* ordered Zr₀.₇₅Hf₀.₂₅O₂ (P4̄m2, #115): GW (G₀W₀@PBE) calculated bandgap energy 5.7 eV